Calculated properties

reaction Mo(acac)3* → Mo(acac)2* + acac* on Mo(110) precovered with 8.0 CO per nm², 1.75 nm² cell, acac: acetylacetonate
functional: harmonic transition-state theory on r²SCAN+rVV10//rev-vdW-DF2
remark: the same calculation in rev-vdW-DF2 missed its lab check on clean surfaces' barriers; a lower path may have been missed; may be too fast, as any rise to the separated fragments isn't counted
log10 k_f(200 °C) in s⁻¹: 8.8
log10 k_f(300 °C) in s⁻¹: 9.7
log10 k_f(400 °C) in s⁻¹: 10.4

SiIN(C(CH3)(NCH(CH3)2))(CH(CH3)2)(a) → iPr-amd(a) + SiI(a) over NiSi(010) (Ni/Si-terminated, axes b < a < c), iPr-amd: N,N'-diisopropylacetamidinate
functional: harmonic transition-state theory on RPBE//rev-vdW-DF2
remark: the surface itself rearranges; may include a sideways shift of the top layer, which this method favours; only an estimate, as no saddle converged
log10 k_f(200 °C) in s⁻¹: 11.4
log10 k_f(300 °C) in s⁻¹: 11.7
log10 k_f(400 °C) in s⁻¹: 12.0

CH3CNCH(CH2)CH2* → CH2CH(CH2)N* + CH3C* on Al-terminated NiAl(100)
functional: harmonic transition-state theory on optB88-vdW//rev-vdW-DF2
remark: the same calculation in rev-vdW-DF2 missed its lab check on barriers
log10 k_f(200 °C) in s⁻¹: 7.5
log10 k_f(300 °C) in s⁻¹: 8.4
log10 k_f(400 °C) in s⁻¹: 9.0
log10 k_b (s⁻¹ per site, unit coverages) at 300 °C: 0.6

reaction Al(hfac)Cl2* → Al(hfac)Cl* + Cl* on Al/Cu-terminated η2-CuAl(001) (axes b < c < a), hfac: hexafluoroacetylacetonate
functional: harmonic transition-state theory on r²SCAN+rVV10//rev-vdW-DF2
remark: the same calculation in rev-vdW-DF2 missed its lab check on barriers
log10 k_f(200 °C) in s⁻¹: 11.3
log10 k_f(300 °C) in s⁻¹: 11.5
log10 k_f(400 °C) in s⁻¹: 11.7
log10 k_b (s⁻¹ per site, unit coverages) at 300 °C: 8.6
log10 of the probability of reaction per surface impingement from the gas at 300 °C: 0.0

I loss from adsorbed SiH2I2 to give SiH2I* and I* on the Co/Si termination of CoSi(100) after preadsorption of 4.3 PF3/nm², cell cross-section 1.17 nm^2
functional: harmonic transition-state theory on rev-vdW-DF2
remark: this method missed its lab check on clean surfaces' barriers; only an estimate, as no saddle converged
log10 k_f(200 °C) in s⁻¹: -1.5
log10 k_f(300 °C) in s⁻¹: 0.8
log10 k_f(400 °C) in s⁻¹: 2.4
log10 k_b (s⁻¹ per site, unit coverages) at 300 °C: -5.1
log10 of the reactive sticking probability at 300 °C, assuming no blocking by the layer: -8.7

reaction Cu(P(CH3)3)(acac)* → Cu(P(CH3)3)* + acac* on Al-terminated θ-CuAl2(001) precovered with 21.9 Cu per nm², 1.83 nm² cell, acac: acetylacetonate
functional: harmonic transition-state theory on RPBE//rev-vdW-DF2
remark: the surface itself rearranges; a bond is so stretched that an adsorbate may be little more than its pieces; the layer rearranges into a lower form than its reference; an adsorbed state may be short-lived; it may split as it lands; the saddle has no imaginary mode on a rigid slab; counts from the reactant's rearranged layer; the layer is metastable; may be too fast, as any rise to the separated fragments isn't counted
log10 k_f(200 °C) in s⁻¹: 8.0
log10 k_f(300 °C) in s⁻¹: 8.8
log10 k_f(400 °C) in s⁻¹: 9.3

transfer of a N(CH3)2 ligand from adsorbed Al(N(CH3)2)2(EtCp) to the Al/Ir-terminated IrAl(110) surface, leaving Al(N(CH3)2)(EtCp)*
functional: harmonic transition-state theory on r²SCAN+rVV10//rev-vdW-DF2
remark: the same calculation in rev-vdW-DF2 missed its lab check on barriers; an adsorbate's ring lies on the surface, and has nearly left its metal
log10 k_f(200 °C) in s⁻¹: 1.3
log10 k_f(300 °C) in s⁻¹: 3.4
log10 k_f(400 °C) in s⁻¹: 4.9
log10 k_b (s⁻¹ per site, unit coverages) at 300 °C: 2.5

the reaction CH2C(O)CHC(CH2)O* → CH2C(O)CHC(CH)O* + H* on Ir(100)
functional: harmonic transition-state theory on r²SCAN+rVV10//rev-vdW-DF2
remark: the same calculation in rev-vdW-DF2 missed its lab check on barriers
log10 k_f(200 °C) in s⁻¹: 7.7
log10 k_f(300 °C) in s⁻¹: 8.7
log10 k_f(400 °C) in s⁻¹: 9.4
log10 k_b (s⁻¹ per site, unit coverages) at 300 °C: 6.4

reaction HfF4* + Si* → HfF3* + SiF* on Si-terminated HfSi(210) (axes b < c < a)
functional: harmonic transition-state theory on r²SCAN+rVV10//rev-vdW-DF2
remark: the same calculation in rev-vdW-DF2 missed its lab check on barriers; the saddle is only one stage's, and another may be higher; the barrier may be too low, as DFT didn't follow the whole path; DFT didn't follow the whole path
lg(k_f/s⁻¹) at 200 °C, site-normalised, unit coverages: -1.4
lg(k_f/s⁻¹) at 300 °C, site-normalised, unit coverages: 1.1
lg(k_f/s⁻¹) at 400 °C, site-normalised, unit coverages: 2.9
log10 k_b (s⁻¹ per site, unit coverages) at 300 °C: 11.7

conversion of the ring species cyclo[C(CO)CHCHCHCH]* to cyclo[C(CO)CCHCHCH]* with release of H* onto Pt(111)
functional: harmonic transition-state theory on optB88-vdW//rev-vdW-DF2
remark: the same calculation in rev-vdW-DF2 missed its lab check on barriers
log10 k_f(200 °C) in s⁻¹: 0.7
log10 k_f(300 °C) in s⁻¹: 3.1
log10 k_f(400 °C) in s⁻¹: 4.7
log10 k_b (s⁻¹ per site, unit coverages) at 300 °C: 6.8
log10 of the probability of reaction per surface impingement from the gas at 300 °C: 0.0

reaction Al(N(CH3)2)3* → Al(N(CH3)2)2* + N(CH3)2* on Al/Sc-terminated Al3Sc(111) precovered with 3.4 N(CH3)2 per nm², cell cross-section 2.03 nm^2
functional: harmonic transition-state theory on r²SCAN+rVV10//rev-vdW-DF2
remark: the same calculation in rev-vdW-DF2 missed its lab check on clean surfaces' barriers; the layer rearranges into a higher form than its reference, and a lower one may exist; may be too fast, as any rise to the separated fragments isn't counted
log10 k_f(200 °C) in s⁻¹: 3.3
log10 k_f(300 °C) in s⁻¹: 4.4
log10 k_f(400 °C) in s⁻¹: 5.1

reaction Rh(MeCp)(chd)* → Rh(cyclo[C(CH2)CHCHCHCH])(chd)* + H* on Rh(100), chd: 1,3-cyclohexadiene
functional: harmonic transition-state theory on r²SCAN+rVV10//rev-vdW-DF2
remark: the same calculation in rev-vdW-DF2 missed its lab check on barriers; an adsorbed state has a lower form, perhaps behind a barrier
log10 k_f(200 °C) in s⁻¹: 10.4
log10 k_f(300 °C) in s⁻¹: 10.8
log10 k_f(400 °C) in s⁻¹: 11.1

reaction ZrI* + H* → Zr* + HI* on Si-terminated ZrSi2(021) (axes c < a < b)
functional: harmonic transition-state theory on rev-vdW-DF2
remark: this method missed its lab check on barriers; the path's real top is probably higher; probably too high; only an estimate, as no saddle converged
lg(k_f/s⁻¹) at 200 °C, site-normalised, unit coverages: -13.0
lg(k_f/s⁻¹) at 300 °C, site-normalised, unit coverages: -8.2
lg(k_f/s⁻¹) at 400 °C, site-normalised, unit coverages: -4.8
log10 k_b (s⁻¹ per site, unit coverages) at 300 °C: 12.2

decomposition of chemisorbed or physisorbed Hf(NH2)I3 to surface-bound Hf(NH2)I2 and I on Hf/N-terminated HfN(100)
functional: harmonic transition-state theory on optB88-vdW//rev-vdW-DF2
remark: the same calculation in rev-vdW-DF2 missed its lab check on barriers
log10 k_f(200 °C) in s⁻¹: 6.3
log10 k_f(300 °C) in s⁻¹: 7.4
log10 k_f(400 °C) in s⁻¹: 8.2
log10 k_b (s⁻¹ per site, unit coverages) at 300 °C: 11.3

step NH3* + F* -> NH2* + HF* over Al-terminated D0₂₃ ZrAl3(110)
functional: harmonic transition-state theory on r²SCAN+rVV10//rev-vdW-DF2
remark: the same calculation in rev-vdW-DF2 missed its lab check on barriers; a lower minimum lies just before the saddle
lg(k_f/s⁻¹) at 200 °C, site-normalised, unit coverages: -5.4
lg(k_f/s⁻¹) at 300 °C, site-normalised, unit coverages: -2.3
lg(k_f/s⁻¹) at 400 °C, site-normalised, unit coverages: -0.2

the reaction Ru(C2H5)Cp(CO)2* → Ru(C2H5)(CO)2* + (Cp)* on Ru(10-15) precovered with 4.1 C2H5 per nm², 1.69 nm² cell
functional: harmonic transition-state theory on r²SCAN+rVV10//rev-vdW-DF2
remark: the same calculation in rev-vdW-DF2 missed its lab check on clean surfaces' barriers; the barrier may be far too high, as the path may not begin at the reactant's lowest pose; the saddle has no imaginary mode on a rigid slab; DFT didn't follow the whole path; may be too fast, as any rise to the separated fragments isn't counted
log10 k_f(200 °C) in s⁻¹: 0.9
log10 k_f(300 °C) in s⁻¹: 3.2
log10 k_f(400 °C) in s⁻¹: 4.7

elementary step MoF6* → MoF5* + F* on the Si termination of Mo3Si(110) at 14.8 nm⁻² H precoverage, cell cross-section 1.35 nm^2
functional: harmonic transition-state theory on optB88-vdW//rev-vdW-DF2
remark: the same calculation in rev-vdW-DF2 missed its lab check on clean surfaces' barriers; may be too fast, as any rise to the separated fragments isn't counted
log10 k_f(200 °C) in s⁻¹: 8.7
log10 k_f(300 °C) in s⁻¹: 9.4
log10 k_f(400 °C) in s⁻¹: 9.9

the reaction HCl* → Cl* + H* on Si-terminated PtSi(011) (axes b < a < c) precovered with 6.3 Cl per nm², 1.58 nm² cell
functional: harmonic transition-state theory on r²SCAN+rVV10//rev-vdW-DF2
remark: the same calculation in rev-vdW-DF2 missed its lab check on clean surfaces' barriers; the surface itself rearranges
log10 k_f(200 °C) in s⁻¹: 4.5
log10 k_f(300 °C) in s⁻¹: 5.6
log10 k_f(400 °C) in s⁻¹: 6.4
log10 of the reactive sticking probability at 300 °C, assuming no blocking by the layer: -7.0

elementary step RuHCl3* + H* → RuCl3* + H2* on Al/Ru-terminated RuAl(110)
functional: harmonic transition-state theory on optB88-vdW//rev-vdW-DF2
remark: the same calculation in rev-vdW-DF2 missed its lab check on barriers; the path's real top is probably higher; probably too high; only an estimate, as no saddle converged
lg(k_f/s⁻¹) at 200 °C, site-normalised, unit coverages: 4.4
lg(k_f/s⁻¹) at 300 °C, site-normalised, unit coverages: 6.2
lg(k_f/s⁻¹) at 400 °C, site-normalised, unit coverages: 7.4
log10 k_b (s⁻¹ per site, unit coverages) at 300 °C: 11.7

MoI4(ads) → MoI3(ads) + I(ads) on tetragonal MoSi2(112) (Si termination, Si precoverage 16.9 nm⁻²), cell cross-section 1.24 nm^2
functional: harmonic transition-state theory on r²SCAN+rVV10//rev-vdW-DF2
remark: the same calculation in rev-vdW-DF2 missed its lab check on clean surfaces' barriers; the surface itself rearranges; the layer rearranges into a lower form than its reference; the layer has a lower arrangement that the search missed; counts from the reactant's rearranged layer; may be too fast, as any rise to the separated fragments isn't counted
log10 k_f(200 °C) in s⁻¹: 9.9
log10 k_f(300 °C) in s⁻¹: 10.4
log10 k_f(400 °C) in s⁻¹: 10.7

scission of surface-bound CH2CNCCH into surface-bound CHCN and CH2C on the Co/Si termination of CoSi2(110)
functional: harmonic transition-state theory on optB88-vdW//rev-vdW-DF2
remark: the same calculation in rev-vdW-DF2 missed its lab check on barriers; the barrier may be far too high, as the path may not begin at the reactant's lowest pose
log10 k_f(200 °C) in s⁻¹: -1.2
log10 k_f(300 °C) in s⁻¹: 1.5
log10 k_f(400 °C) in s⁻¹: 3.4
log10 k_b (s⁻¹ per site, unit coverages) at 300 °C: 1.6
log10 of the probability of reaction per surface impingement from the gas at 300 °C: 0.0

reaction Ni(CH2CHCH2)(Cp)* → Ni(Cp)* + CH2CHCH2* on Ni-terminated δ-Ni2Si(100) (axes b < a < c) precovered with 22.9 Ni per nm², cell cross-section 1.05 nm^2
functional: harmonic transition-state theory on r²SCAN+rVV10//rev-vdW-DF2
remark: the same calculation in rev-vdW-DF2 missed its lab check on clean surfaces' barriers; may include the slab's own magnetism; an adsorbate's ring lies on the surface, and has nearly left its metal; an adsorbed state may be short-lived; the barrier may be too high, as the path starts above the reactants' lowest state; the program warned about an electronic state; no saddle was found on the path; may be too fast, as any rise to the separated fragments isn't counted
log10 k_f(200 °C) in s⁻¹: 8.9
log10 k_f(300 °C) in s⁻¹: 9.8
log10 k_f(400 °C) in s⁻¹: 10.4

CH2NCH* → CH2* + HCN* on Al-terminated Ni2Al3(10-11)
functional: harmonic transition-state theory on RPBE//rev-vdW-DF2
log10 k_f(200 °C) in s⁻¹: 1.8
log10 k_f(300 °C) in s⁻¹: 3.8
log10 k_f(400 °C) in s⁻¹: 5.2
log10 k_b (s⁻¹ per site, unit coverages) at 300 °C: -3.5

surface reaction SiCl2(ads) → SiCl(ads) + Cl(ads) on ScSi(010) with mixed Sc/Si termination (c < a < b)
functional: harmonic transition-state theory on r²SCAN+rVV10//rev-vdW-DF2
remark: the same calculation in rev-vdW-DF2 missed its lab check on barriers; the saddle is mainly another motion than the bond's breaking
log10 k_f(200 °C) in s⁻¹: 12.4
log10 k_f(300 °C) in s⁻¹: 12.4
log10 k_f(400 °C) in s⁻¹: 12.4